Simulation summary

1. (11-20) VTa2C2 surface (space group No. 166), film thickness 4.6 Å: HISS+SOC calculated energy gap 0.0 eV